[PBE] LiCdCoF6 (P-31c), spins ferromagnetic: formation energy = -2.2 eV per atom
[revPBE+D3(BJ)] Si3P4 (P63, no. 173) (remark: doubtful: it includes the strain energy of another functional's geometry): formation energy = 0.1 eV per atom
[PBE] stannite-type CuZn2InSe4: formation energy = -0.6 eV per atom
[PBE+U] Nd3FeO6 (Cmc21): formation energy = -3.3 eV per atom